1. bilayer of SnSSe (Se-Sn-S from the bottom) on GaSe midway between AbbA BaC and AbbA CbA stacking, stacking sequence read from the bottom up, capital letters denote anions, lattice-matched by strain: optB86b-vdW (remark: not checked against measurements; sensitive to the choice of valence shells) relative energy ΔE referenced to AbbA BaC stacking 14.02 meV per unit cell, interlayer separation measured between the facing planes of atoms 3.262 Å